{"compound": "GaAl₂P₃", "space_group": "Cc, #9", "method": "QSGW with the vertex", "QP energy gap at the vertex-corrected QSGW level [eV]": 2.66, "vertex-corrected QSGW direct band gap [eV]": 3.00}
{"compound": "Cs₂SiF₆", "space_group": "Fm3̄m, #225", "method": "r2SCAN+rVV10", "ρ_calc [g/cc]": 4.02, "formation energy with respect to competing phases [meV per atom]": -84, "cohesive energy of the solid [eV per atom]": 4.77}
{"compound": "Cr2UO6", "space_group": "P-31m", "method": "r2SCAN+rVV10", "maximum on-site magnetic moment [Bohr magnetons]": 2.28, "magnetisation μ_0M [T]": 0.00, "energy of the lowest non-ferromagnetic order relative to the ferromagnetic state [meV per magnetic atom]": -52}
{"compound": "Na2AuBi", "space_group": "Cmcm", "method": "DFT (r2SCAN)", "shear modulus [GPa]": 13, "E [GPa]": 34}
{"compound": "BeGeN₂(010) slab", "space_group": "Pna2₁, #33", "method": "r2SCAN+rVV10", "semilocal electron affinity χ = E_vac − E_C [eV]": 2.31, "ionization potential (semilocal DFT) [eV]": 6.45}
{"compound": "SiAs₄Se₈", "space_group": "P1̄, #2", "method": "r2SCAN+rVV10", "ΔE_f [eV per atom]": -0.2}
{"compound": "In₂₄Al₇BN₃₂", "space_group": "P1, #1", "method": "r2SCANh", "calculated band-gap energy [eV]": 1.2}
{"compound": "Al7ZrTa16O48", "space_group": "Fmmm", "method": "DFT (r2SCAN)", "maximum on-site magnetic moment [Bohr magnetons]": 0.09, "magnetisation μ_0M [T]": 0.01, "energy of the lowest non-ferromagnetic order relative to the ferromagnetic state [meV per magnetic atom]": 18}
{"compound": "TiW₂Re(015) slab", "space_group": "Immm, #71", "method": "DFT (r2SCAN)", "vacuum work function [eV]": 4.1}
{"compound": "NiGaGe(111) slab", "space_group": "F4̄3m, #216", "method": "RPA, on RPBE's structures", "RPA adsorption energy of CO [eV]": -0.91}
{"compound": "Sc₁₆Co₂₄Ir₇Ag", "space_group": "C2/m, #12", "method": "DFT (r2SCAN)", "magnetic moment [Bohr magnetons per atom]": 0.0}
{"compound": "Y₅Tl₂Bi₂", "space_group": "Cmce, #64", "method": "r2SCAN+rVV10", "ΔE_f [eV per atom]": -0.8}
{"compound": "V₅C₂(111̄) slab", "space_group": "C2/c, #15", "method": "DFT (r2SCAN)", "surface energy [J m⁻²]": 3.0}
{"compound": "MnRhAl₂", "space_group": "I4/mmm, #139", "system": "neutral vacancy on the Mn sublattice (V_{Mn}), Mn-rich", "method": "DFT (r2SCAN)", "formation energy [eV]": 0.1}
{"compound": "ZrSnF₆", "space_group": "P2/c, #13", "method": "the study of doping limits (r2SCAN+rVV10, against HSE06's band edges)", "upper limit of the Fermi level under n-type doping, measured down from the CBM [eV]": 1.69, "Fermi-level limit for hole doping, measured upward from the top of the valence band [eV]": 1.38, "max(n-type doping limit below CBM, p-type doping limit above VBM) [eV]": 1.69}
{"compound": "SrGa(HAsO₄)(AsO₄)·2H₂O", "space_group": "P2₁, #4", "system": "no spin", "method": "r2SCAN+rVV10", "cell volume per atom [A^3/atom]": 12}
{"compound": "ScTi₂Co₃(110) slab", "space_group": "P4/mmm, #123", "method": "DFT (r2SCAN)", "vacuum work function [eV]": 4.1}
{"compound": "NbPd₆Zn", "space_group": "P4/mmm, #123", "method": "DFT (r2SCAN)", "ρ_calc [g/cc]": 11.08, "formation energy with respect to competing phases [meV per atom]": -29, "cohesive energy of the solid [eV per atom]": 4.51, "density of states at the Fermi energy [per eV per atom]": 0.37}
{"compound": "Zn₁₅PbGe₁₆As₈P₂₄(112) slab", "space_group": "P1, #1", "method": "DFT (r2SCAN)", "surface energy [J m⁻²]": 0.8}
{"compound": "Y₂ScRu(010) slab", "space_group": "Pnma, #62", "method": "DFT (r2SCAN)", "surface energy [J m⁻²]": 1.2}
{"compound": "CaC2-type BaO₂(001) slab", "system": "against: CdTe", "method": "band alignment in DD-RSH-CAM (as a correction to r2SCAN+rVV10)", "CBO with respect to CdTe (DD-RSH-CAM) [eV]": 2.94, "hole injection barrier from CdTe (DD-RSH-CAM) [eV]": 0.75, "limiting band offset for confining carriers in CdTe (DD-RSH-CAM) [eV]": 0.75}
{"compound": "PbPtS(100) slab", "space_group": "P2₁3, #198", "method": "DFT (r2SCAN)", "remark": "perhaps lowered by a distortion", "surface energy [J m⁻²]": 0.7}
{"compound": "Y5Pd2", "space_group": "C2/c", "system": "(100) surface", "method": "DFT (r2SCAN)", "adsorption energy of the undissociated CH₄ molecule with the r²SCAN meta-GGA [eV]": -0.13}
{"compound": "Bi₄Zr₃O₁₂", "space_group": "Ccc2, #37", "method": "derived from HSE06, and from the study of self-trapping (r2SCAN, with the carrier's self-interaction removed), with any spin-orbit correction", "calculated self-trapped electron level above the VBM (any SOC correction included in the gap) [eV]": 2.02}